formula & symmetry & system & functional & remark & result & experiment \\
\hline
Co8NiAg & #156 & point defect Pt(Co) (site 5 of 8), 12.5% Pt & r2SCAN & - & electronic DOS in a window of about ±0.4 eV centered on the Fermi energy 0.746 states/eV per atom; near-EF spin polarization -63.06 %; total spin magnetic moment of the cell 13.85 Bohr magnetons; maximum spin magnetic moment on a single atom 2.074 Bohr magnetons & - \\
C2Sn5Pb & #25 & - & OFR2 & doubtful: it includes the strain energy of another functional's geometry & mixing enthalpy with respect to Pmmn CPb3 and Pmmn CSn3 26.16 meV per atom & - \\
Ca2SnBi4 & #139 & point defect V(Ca)^×, 28-atom cell, from the pure elements & HSE06 & doubtful: it includes the strain energy of another functional's geometry & formation energy 2.29 eV & - \\
CoRu3GeSi3 & #146 & - & PBEsol & - & magnetization M 0.09 μB/atom & - \\
CaY3 & #194 & point defect Hf(Ca), 1 in 6 & r2SCAN & - & cell length a 7.357 Å; cell length c 5.796 Å; doped-site bond distance d_avg, averaged over the 12 nearest neighbours 3.513 Å; lattice volume change on a per-atom basis -2.757 % & - \\
HfZr2Ga2 & #127 & point defect Zn(Ga), 1 in 12 & PBEsol & - & electronic DOS in a window of about ±0.4 eV centered on the Fermi energy 1.063 states/eV per atom & - \\
BaCa3Ru4O12 & #6 & - & r2SCAN & doubtful: it includes the strain energy of another functional's geometry & ΔEf -2.06 eV atom⁻¹ & - \\
(010)-oriented Mg2ZnSi surface & #38 & 9.7 Å film & PBEsol & - & vacuum work function 4.16 eV & - \\
Ba2ZnUO6 & Fm-3m & neutral Zn-on-Ba antisite, 30-atom cell & HSE06 & - & theoretical largest gap near EF 3.430 eV; theoretical E_LUMO − E_HOMO 3.430 eV & - \\
InAl2P2As & P63mc & (10-10) surface, 3.5 Å film & r2SCAN & - & electron affinity 3.05 eV & - \\
TiGeO4 & P21212 & Si substituting for Ge, 1 in 8 & GW (G0W0 from r²SCAN) & - & theoretical largest gap near EF 3.952 eV; theoretical E_LUMO − E_HOMO 3.952 eV & - \\
TaNbMoP3 & #156 & point defect Te(P) (next to 3 Nb and 3 Ta), 1 in 12 & PBEsol & doubtful: two programs disagree under PBEsol & substitution energy E_sub 2.66 eV & - \\
TaFePt2 & #139 & point defect Pt(Fe)^×, 36-atom cell & r2SCAN & - & electronic DOS in a window of about ±0.4 eV centered on the Fermi energy 0.484 states/eV per atom; near-EF spin polarization -46.63 %; total spin magnetic moment of the cell 20.79 Bohr magnetons; maximum spin magnetic moment on a single atom 2.891 Bohr magnetons & - \\
BaTiO3 & C2221 & Mo substituting for Ti (site 1 of 2), 1 in 6 & LDA+U & - & theoretical largest gap near EF 1.403 eV; theoretical E_LUMO − E_HOMO 0.000 eV & BaTiO3 (perovskite): band gap = 3.2 eV (approximate, undoped) \\
Ta2WMo & F-43m & Nb substituting for Mo, 1 in 8 & SevenNet-0 (machine-learned potential) & - & substitution energy E_sub 0.33 eV & - \\
ordered Ta0.5Nb0.5W3 & #65 & - & vdW-DF3-opt2 & - & electronic DOS in a window of about ±0.4 eV centered on the Fermi energy 0.429 states/eV per atom & - \\
Zr3Zn3N & #227 & point defect Cd(Zr), 1 in 12 & r2SCAN & - & cell length a 12.09 Å; doped-site bond distance d_avg, averaged over the 2 nearest neighbours 2.499 Å; lattice volume change on a per-atom basis 0.294 % & - \\
YGaAl2 & #123 & point defect Sn(Al), 1 in 16 & r2SCAN & - & cell length a 4.232 Å; cell length c 4.323 Å; doped-site bond distance d_avg, averaged over the 12 nearest neighbours 3.100 Å; lattice volume change on a per-atom basis 1.788 % & - \\
(10-10)-oriented VGaO3 surface & #194 & 10.9 Å film & PBEsol & doubtful: this method may have relaxed the cell to another structure than the given one & vacuum work function 5.05 eV & - \\
Na6CoSe4 & #186 & - & HSE06 & - & theoretical largest gap near EF 2.593 eV; theoretical E_LUMO − E_HOMO 2.593 eV; maximum spin magnetic moment on a single atom 2.532 Bohr magnetons & - \\
(010)-oriented ZrSb surface & #63 & 15.6 Å film & HSE06 & - & vacuum work function 4.60 eV & - \\
(110)-oriented KTO surface & #15 & 7.8 Å film & HISS & - & theoretical band-gap energy 5.68 eV & bulk KTaO3 (perovskite): band gap = 3.5 eV (indirect) \\
K2HF & #166 & - & r2SCAN & - & CBM effective mass 0.57 mₑ & - \\
La4Ag2O & #139 & - & r²SCAN+rVV10+SOC & - & electronic DOS in a window of about ±0.4 eV centered on the Fermi energy 0.838 states/eV per atom & - \\
Ni2InBi & #187 & point defect In(Bi)^× (site 1 of 2), 36-atom cell & PBEsol & - & electronic DOS in a window of about ±0.4 eV centered on the Fermi energy 0.644 states/eV per atom & - \\
HfAuAl & #187 & point defect Au(Hf)^×, 36-atom cell, from the pure elements & TM & doubtful: it includes the strain energy of another functional's geometry & formation energy 1.45 eV & - \\
HfTiN & #12 & - & PBEsol & - & compression modulus 184 GPa & - \\
MgY2S3 & - & (100) slab, about 8 Å thick ({110} on the underlying cubic axes) & LDA & - & vacuum work function 3.22 eV & - \\
selenium dioxide & #19 & point defect Cl(O) (1-fold site), 1 in 16 & r²SCAN+D3(BJ) & - & total spin magnetic moment of the cell 1 Bohr magnetons; maximum spin magnetic moment on a single atom 0.230 Bohr magnetons & - \\
Cs2MgI4 & I4/mmm & neutral Mg vacancy, 35-atom cell & HSE06 & doubtful & total spin magnetic moment of the cell 2 Bohr magnetons & - \\
Ni2CuSb & Fm-3m & (110) surface, 8.3 Å film & BLYP & - & surface energy σ 0.58 J/m² & - \\
In2CrTeO8 & Cmmm & (010) surface, 6.9 Å film & r2SCAN & - & electron affinity 6.55 eV & - \\